Calculated properties

We ran LAK on r²SCAN geometries on an O atom (bonded to 3 In and 1 Ga; 3.06 Å from the defect) at an O vacancy (charge +2; the missing O was bonded to 2 In and 1 Zn; nearest metals In at 2.2 Å, Zn at 2.5 Å, Ga at 2.9 Å, In at 3.4 Å and Zn at 3.5 Å) in amorphous InGaZnO4 (cooled at 3 K/ps) (remark: such values missed their lab check; a learned potential made the glass) and found that its quadrupole coupling C_Q of ¹⁷O is 2.04 MHz.

We ran DFT-r2SCAN on silica (P3_121, No. 152) (low-quartz structure, tension ∥ [10-11], all other σij = 0) (remark: the indices depend on the axes' setting, which may be turned 180° about c from the usual one) and found that its Young's modulus (at small strain) is 71 GPa.

When the exchange of a solute Ta atom with a neighboring Ru vacancy in ruthenium (P6_3/mmc, No. 194) (jump vector (1, 1, 0) in fractional coordinates, jump length 2.7 Å) is calculated with DFT-PBEsol (remark: not checked against measurements), the energy barrier is 1.64 eV.

We ran DFT-HSE06 on the vacancy–vacancy complex (Va_O–Va_O) in hafnium oxide (Pca2_1, No. 29) (defect charge +1, S = 1/2, O positions (3 × Hf, d_avg = 2.10 Å) and (4 × Hf, d_avg = 2.18 Å), ~C1 point symmetry) (remark: the electron may be partly the host's own) and found that its net spin on all the Hf atoms is 0.68 electrons and its net spin on all the O atoms is 0.32 electrons.

When the vacancy–Se complex (Va_Si–Se_Si) in diamond cubic silicon (Fd-3m, No. 227) (charge +1, spin 1/2, about Cs symmetry, nucleus: Si with 4 Si at 2.35 to 2.36 Å, 5.89 Å from the atom with the most spin) is calculated with r²SCAN on HSE06 geometries, the net spin on the atom (in its Voronoi cell) is 0.015 electrons.

When the symmetrical Σ = 9 [1-10] (221) tilt boundary in f.c.c. Cu is calculated with PBEsol + Landauer transport (remark: the same calculation in r2SCAN missed its lab check), the specific resistance is 0.245 fΩ m², the mean electron reflection probability is 21.9 % and the Landauer conductance per area is 0.8912 ×10¹⁵ S/m².